Calculations on gaseous Li(OAc) (name: (acetato)lithium) with G0W0@ωB97X-D3(BJ)//ωB97X-D3(BJ) (remark: not checked against measurements) yield an ionization energy of occupied level 8, counted from the highest, degenerate levels grouped of 23.5 eV, an ionization energy of occupied level 9, counted from the highest, degenerate levels grouped of 29.2 eV and an ionization energy of occupied level 10, counted from the highest, degenerate levels grouped of 32.2 eV.